Crystal	Symmetry	Method	Formation enthalpy [eV per atom]
rhombohedral Ga1 Mg2 O6 Sb1	R3, no. 146	r²SCAN	-2.3
tetragonal Ag2 Ge1 Mg1 Te4	I-4, no. 82	r²SCAN+rVV10	-0.3
tetragonal Ce1 Ge3 Rh1	I4mm, no. 107	r²SCAN	-0.8
orthorhombic Ac4 As1 Te3	Cmmm, no. 65	r²SCAN	-1.8
hexagonal Al1 B8 Nb1 Ta2	P6/mmm, no. 191	r²SCAN	-0.5
monoclinic Al1 Mg1 O4 Sc1	C2/m, no. 12	HSE	-3.3
hexagonal Bi3 Cu1 Zr5	P63/mcm, no. 193	r²SCAN+rVV10	-0.5
hexagonal Sc3In	P63/mmc, no. 194	r²SCAN	-0.4
tetragonal iron tellurate	P42/mnm, no. 136	r²SCAN	-1.4
orthorhombic Ge1 Mg1 Zn1	Pnma, no. 62	r²SCAN	-0.1
cubic O8 Sn1 Zr3	P-43m, no. 215	r²SCAN	-3.2
CuTa2Te4	P21/m	GGA-PBEsol	-0.3
hexagonal In12 La2 Pt7	P-6, no. 174	r²SCAN+rVV10	-0.7
monoclinic lanthanum hafnium oxide	P21, no. 4	HSE	-3.6
orthorhombic Gd1 Mg2 Rh1	Cmcm, no. 63	r²SCAN	-0.5
rhombohedral As1 O3 Sc1	R3m, no. 160	r²SCAN	-2.5